Computed values

In8AlGa3P12 (indium aluminum gallium phosphide) (P1)
functional: PBE+D4
remark: doubtful: it includes the strain energy of another functional's geometry
energy of formation: -0.27 eV per atom

AlGaB2N4(010) surface (Cm), 7.1 Å thick
functional: HSE06@PBE
remark: doubtful: differences from other cells or methods may come from unequal k-meshes, smearings or other settings
ionization potential: 6.16 eV